1. V2Fe3Co4Pd9 in No. 123: r2SCAN (remark: the magnetic order is undecided) net magnetic moment μ 0.8 Bohr magnetons per atom